Simulation summary

PET-OMat-S (machine-learned potential) predicts that CaNiSiGe2 (I4mm) has a bulk modulus of 84 GPa.